formula  space group  case  functional  remark  result
GeSi3  P-4m2  Ti atom occupying a Ge lattice site, ordered alloy  hybrid DFT (HSE06)  this method missed its lab check  only stable charge 0.00 e
Al8Mo3  C2/m  complex of one Al atom on an Mo site and one Mo vacancy, angle between the a and c axes of 101°  RPBE  the same calculation in r2SCAN missed its lab check on diffusion in compounds; a lower path may exist; uses lower magnetic states in which it wasn't relaxed  migration barrier (along a) 5.14 eV; activation energy of diffusion, formation plus migration (along a, stoichiometric crystal at 300 °C) 8.32 eV; migration barrier counted from the lowest metastable state on its path (along a) 4.56 eV; migration barrier (along b) 3.72 eV; activation energy of diffusion, formation plus migration (along b, stoichiometric crystal at 300 °C) 6.91 eV; migration barrier counted from the lowest metastable state on its path (along b) 3.03 eV
ionizing collision of an electron with a free TeH(SH) molecule producing Te(SH) + H⁺ + 2e  -  -  CCSD(T)//ωB97X-D3(BJ)  not checked against measurements  thermochemical threshold energy at 0 K 16.18 eV
amorphous Ga-Zn oxide (Ga:Zn = 1:5)  -  O atom (bonded to 1 Ga and 3 Zn; 3.81 Å from the defect) at interstitial H (charge -1; as a hydroxyl; nearest metals Zn at 2.3 Å, Zn at 2.4 Å, Ga at 2.5 Å, Zn at 2.5 Å and Zn at 2.6 Å)  DFT (r2SCAN)  not checked against measurements; a learned potential made the glass; it may ionize in a larger cell; metals trap two of the electrons, and in HSE06 such forms are almost never as stable as charge +1; includes a lasting rearrangement of the glass; without the cell's charged background, about 0.2 eV higher per unit of positive charge; with the core hole its sign may differ  initial-state O 1s binding-energy shift (relative to its element's mean in the defect-free film) 0.75 eV; initial-state O 1s binding-energy shift (relative to the same atom without the defect) 0.21 eV
clean (110) surface of tungsten  -  tetrakis(dimethylamido)hafnium adsorbed on a full inhibitor layer of (diethylamino)trimethylsilane (bound by SiMe3(NEt2) → SiC7H18N* + ½ H2; 2.0 per nm²), less one molecule per cell,, surface cell area 1.48 nm²  optB88-vdW//r2SCAN+rVV10  not checked against measurements  molecular adsorption energy (negative if bound) -1.58 eV
SiF3I(ads) on Si-terminated TiSi2(111), C54 phase  -  -  detailed balance with unit sticking on optB88-vdW//rev-vdW-DF2  the same calculation in rev-vdW-DF2 missed its lab check on binding energies  log10 of the desorption rate constant in s⁻¹ (200 °C) 12.4; log10 of the desorption rate constant in s⁻¹ (300 °C) 12.9; log10 of the desorption rate constant in s⁻¹ (400 °C) 13.3
bare (001) surface of the monoclinic polymorph of WO3  -  ordered monolayer of the phosphonic acid C8H19O3P (R-PO(OH)2 → RPO3H* + H*, R = octyl, H* on a surface anion), coverage 3.69 molecules nm⁻², 2 per surface cell  BEEF-vdW on rev-vdW-DF2 geometries  this kind of calculation missed its lab check; such changes were mostly too negative; protons moved, so the layer isn't quite the equation's product  change in work function on coating (the step in the vacuum level, with no band bending) -2.06 eV
gaseous Co(CO)2⁻  -  singlet, anion of: dicarbonylcobalt  ωB97M-V//ωB97X-D3(BJ)  a ground state's spin is unsure; spin-contaminated  electronic energy of the triplet relative to the singlet 0.16 eV
uncovered monoclinic HfO2(-111)  -  reaction HfCl3* → HfCl2* + Cl* (further dissociation; following HfCl4 → HfCl3* + Cl*; the grafted Hf is bonded to two O of the surface), 1.31 nm² supercell  r2SCAN+rVV10  -  zero-point correction to the activation barrier (from the start of the path) 0.00 eV
the aqueous cleavage of the Ge-Si bond of Ge(OSiH3)3-SiH3 (a cluster model of SiGe under its native oxide) by water  -  3 further explicit waters, in pure water, direct path with no adduct  B3LYP-D4/C-PCM  this method missed its lab check; ωB97M-V's barriers for Ge and SiGe are far above those from measured etch rates  Gibbs energy rise at 25 °C (between the two points that set ωB97M-V's barrier) 196.0 kJ/mol
NH3-aided aqueous reaction of water with the SiO2 model cluster SiF3-OSiH3 that breaks the Si–O bond  -  1 M etchant, 3 more waters treated explicitly, associative channel  ωB97M-V/C-PCM//B3LYP-D4  this method missed its lab check; in ωB97M-V/SMD it lies below a neighboring minimum, so is no barrier from that side  Gibbs energy of the second transition state relative to the separated reactants (2 H transfers, 25 °C) 11.0 kJ/mol; Gibbs energy of the fifth transition state relative to the separated reactants (Si-O breaks, 25 °C) 8.9 kJ/mol
Si-I  -  Au interstitial defect, μ_tot(q = 0) = 1 μB, μ_tot(q = -1) = 0 μB, q = -1 in a metastable atomic configuration  DD-r2SCAN  one charge is never the lowest (negative U)  mass-weighted displacement ΔQ between the charge states (0/-1) 0.24 amu^½ Å; largest displacement of an atom between the charge states (0/-1) 0.01 Å
amorphous oxide with a metal composition of In:Ga:Zn = 4:1:1  -  O atom (neighbours Zn at 1.97 Å (which has 4 O), In at 2.09 Å (5 O), In at 2.09 Å (3 O); 3.5 Å from the defect) at an O vacancy holding one H (charge 0; as H on metal; the missing O was bonded to 1 In and 2 Ga; nearest metals In at 1.9 Å, Zn at 2.0 Å, In at 2.4 Å, In at 2.5 Å and Ga at 3.4 Å)  LAK on r2SCAN geometries  not checked against measurements; a learned potential made the glass; the structure isn't a minimum in HSE06; this form is never the stable one in HSE06  isotropic ¹⁷O hyperfine coupling -37.3 MHz; principal ¹⁷O hyperfine value (smallest in size) -25.3 MHz; principal ¹⁷O hyperfine value (middle in size) -25.9 MHz; principal ¹⁷O hyperfine value (largest in size) -60.6 MHz
aqueous conversion of [Co(HPO4)(H2O)5] (octahedral, quartet, ligand bound by 1 phosphoryl O, protonated at phosphoryl O) to [Co(HPO4)(H2O)4] (square pyramidal, quartet, ligand bound by 1 phosphoryl O, protonated at phosphoryl O)  -  balanced by liquid water; ligand, in any protonation state: phosphate  r2SCAN-D4/SMD//B3LYP-D4 with no outer waters  not checked against measurements; a structure keeps a stray imaginary mode  standard Gibbs energy change at 25 °C 18.8 kJ/mol
PtTe  R-3m  r²SCAN geometry  LAK + Boltzmann transport with a constant relaxation time  the same calculation in r2SCAN missed its lab check on Hall coefficients for a constant mean free path; without dispersion, so weakly bound layers or chains may lie too far apart  ordinary weak-field Hall coefficient at 295 K (negative if electron-like) (field along a) 1.63 ×10⁻¹⁰ m³/C; ordinary weak-field Hall coefficient at 295 K (negative if electron-like) (field along c) 1.96 ×10⁻¹⁰ m³/C; ordinary weak-field Hall coefficient at 295 K (negative if electron-like) (averaged over directions) 1.74 ×10⁻¹⁰ m³/C
bare TiN(100)  -  reaction Mo(PhEt)2 → C16H19Mo* + H* (by C-H scission, on the surface's metal atoms; Mo(PhEt)2 = bis(ethylbenzene)molybdenum) at a full inhibitor layer of 3-hexyne (bound by hexyne → C6H9* + ½ H2; 2.8 per nm²), less one molecule per cell,, 1.78 nm² cell  optB88-vdW//r2SCAN+rVV10  not checked against measurements; a spectator ligand has slipped on or left its metal; a structure isn't fully relaxed  reaction energy (from the separated reactants to the adsorbed products) 0.11 eV
SrTiO3–SrHfO3 perovskite superlattice with (111) orientation  -  P21/c symmetry, alternating blocks of 1 and 3 cation planes, mechanically free  DFT-PBEsol  not checked against measurements  computed band gap 3.11 eV
HF adsorbed on IrAl(110) exposing both Al and Ir atoms  -  -  rev-vdW-DF2  -  shortest bond from adsorbate F to surface Al 2.19 Å; F-H bond length within the adsorbate 0.98 Å
amorphous ternary oxide containing gallium and zinc in a mole ratio of 1 to 1  -  Ga atom (neighbours O at 1.81, 1.83, 1.85 and 1.92 Å; nearest metal Zn at 2.78 Å; 3.01 Å from the defect) at interstitial H (charge 0; as H on metal; nearest metals Zn at 1.7 Å, Zn at 2.0 Å, Ga at 3.0 Å, Ga at 3.1 Å and Ga at 3.1 Å)  HSE06 on r2SCAN geometries  a learned potential made the glass; this method's Ga and In couplings were 30 to 70% too small in two measured radicals; the isotropic part lacks core polarization; this form is never the stable one in HSE06  isotropic ⁶⁹Ga hyperfine coupling -25.7 MHz; principal ⁶⁹Ga hyperfine value (smallest in size) -24.1 MHz; principal ⁶⁹Ga hyperfine value (middle in size) -26.0 MHz; principal ⁶⁹Ga hyperfine value (largest in size) -27.1 MHz
CH3C(O)CHC(CH2)O adsorbed on Ru(0001)  -  -  rev-vdW-DF2  this method missed its lab check  formation energy (against CH4(g), H2O(g) and H2(g)) 3.63 eV
monoclinic ZrO2  P21/c  Cl on O's site, charge 0, spin 1/2, on the O site with 3 Zr at a mean 2.09 Å, about C1 symmetry, nucleus: Zr with 7 O at 2.06 to 2.30 Å, 3.3 Å from the atom with the most spin  r2SCAN on HSE06 geometries  hardly checked against measurements for such a metal; much of the isotropic part may be the PAW potential's error; the isotropic part is numerically unsure by about 3 MHz; the orbital term is left out, and may be large; the isotropic part lacks core polarization; in a test radical the isotropic part was over 25% off the all-electron value  isotropic ⁹¹Zr hyperfine coupling a 4.98 MHz
amorphous oxide with a metal composition of In:Ga:Zn = 5:1:3  -  O atom (bonded to 3 In; 3.67 Å from the defect) at interstitial H (charge -1; as H on metal; nearest metals Zn at 1.7 Å, Zn at 1.8 Å, Zn at 1.9 Å, In at 3.3 Å and In at 3.3 Å)  DFT (r2SCAN)  not checked against measurements; a learned potential made the glass; usually not the lowest form at this charge; without the cell's charged background, about 0.2 eV higher per unit of positive charge; with the core hole its sign may differ  initial-state O 1s binding-energy shift (relative to its element's mean in the defect-free film) -0.34 eV; initial-state O 1s binding-energy shift (relative to the same atom without the defect) -0.18 eV
H solute at the Cu(111)∥BLG coincidence-lattice interface  -  most stable site, one solute atom per 0.66 nm², matched at 12:13 surface cells, rotated by 16.1°, graphene strained by -1.5% and -1.5%  r2SCAN+rVV10  an idealized interface, with no sites tried inside the graphene  shortest H-Cu distance from the solute 1.70 Å; Bader charge of the H solute -0.30 e; Hirshfeld magnetic moment of the H solute 0.00 μB; Voronoi volume of the H solute 10.1 Å³
clean GaAs(110) surface  -  surface Ga atom (bonded to 3 As, and to S of the adsorbate; 0.4 Å below the adsorbate-free surface's top heavy atom) beside intact adsorbed EtSH, adsorbate coverage of 0.74 per nm²  r2SCAN on r2SCAN+rVV10 geometries  -  Bader charge of Ga (ground state) 0.74 e; Bader charge of Ga (with the core hole, counting its charge) 0.68 e
Si-substituted R3m InGaZnO4 (Zn-site fraction 6.25%, dopant density 7.7×10²⁰ cm⁻³)  -  non-SOC calculation, crystal with distinct Ga and Zn layers, ordered array of charge-neutral dopants, local symmetry Cs, undoped lattice constants from r2SCAN  TASK on r2SCAN geometries  the same calculation in HSE06 missed its lab check  computed change in the band gap (undoped host with as many electrons in jellium) -0.039 eV; rise of the absorption edge (undoped host with as many electrons in jellium) 1.337 eV; optical effective mass (undoped host with as many electrons in jellium) 0.503 m_e; unscreened plasma energy (undoped host with as many electrons in jellium) 2.05 eV
monoclinic (P21/c) HfO2 with Al on 12.5% of the cation sites, Ce on 6.25% of the cation sites and compensating vacancies on 3.12% of the O sites  -  stress-free, one quasi-random Hf26Al4Ce2O62 cell  r2SCAN+rVV10  -  effective coordination number of Al 5.1; mean bond length of Al 1.892 Å; effective coordination number of Hf 6.5; mean bond length of Hf 2.113 Å; effective coordination number of Ce 6.3; mean bond length of Ce 2.267 Å
Al2MgO4 spinel  Fd-3m  Cr atom occupying a Mg lattice site  r2SCAN with HSE06 band edges  less sure for a partly filled d or f shell; an unsure finite-size correction; the carriers may be the host's own; a charge may not be stable; the host's gap may be too narrow; this method missed its lab check  transition level above valence band (+3/+2) 0.55 eV; transition level below conduction band (+3/+2) 6.63 eV
amorphous Si3N4 with 4.3 F and 4.3 NH per nm²  -  inhibitor layer of butanethiol (bound by BuSH → C4H9S* + H*, opening a bond of the surface), 1.16 nm² cell  optB88-vdW//r2SCAN+rVV10  r2SCAN+rVV10 missed its lab check on layers' densities and losses; one patch of a glass that a learned potential made; sensitive to the site; the slab has a lower form; this layer may not form  saturation coverage (until sites run out or further molecules gain over 1.1 eV less than the first) 1.7 molecules per nm²
amorphous ternary oxide containing gallium and zinc in a mole ratio of 5 to 1  -  H atom (neighbours Ga at 1.61 Å (which has 4 O), Ga at 1.98 Å (4 O); nearest O at 2.44 and 2.60 Å) at an O vacancy holding one H (charge +1; as H on metal; the missing O was bonded to 3 Ga; nearest metals Ga at 1.8 Å, Ga at 2.2 Å, Ga at 2.4 Å, Ga at 3.3 Å and Ga at 3.5 Å)  LAK on r2SCAN geometries  such values missed their lab check, which had only other elements; a learned potential made the glass  quadrupole coupling C_Q of ²H 0.063 MHz; field-gradient asymmetry η 0.38
gas-phase reaction Ni(CO)3(N2) → Ni(CO)3 + N2  -  -  a collision-limit estimate on CCSD(T)//PBE0-D3(BJ)  not checked against measurements; at the collision or kT/h limit  log10 of an upper bound on the high-pressure rate constant in s⁻¹ (300 °C) 13.1; log10 of an upper bound on the high-pressure rate constant in s⁻¹ (400 °C) 13.1
CH2CCH2 adsorbed on RhAl(110) exposing both Al and Rh atoms  -  -  rev-vdW-DF2  this method missed its lab check on binding energies  harmonic free energy of adsorption at 10 Pa (200 °C) -0.29 eV; harmonic free energy of adsorption at 10 Pa (300 °C) -0.03 eV; harmonic free energy of adsorption at 10 Pa (400 °C) 0.24 eV
gas-phase protolysis Ir(C2H4)2Cp + HCOOH → Ir(C2H4)2(HCOO) + CpH  -  -  ωB97M-V//ωB97X-D3(BJ)  this method missed its lab check on activation energies  activation enthalpy at 298 K (from separated reactants, singlet path) 120.6 kJ/mol